| Compound | Space group | Case | Theory | Result |
|---|---|---|---|---|
| ReSSe | P-6m2 | on the lattice of WSSe | LDA | net moment 0.0 μB/atom |
| MoTiN | Pmn21 | - | RPBE | density of states within about 0.2 eV of the Fermi level 0.551 states/eV per atom |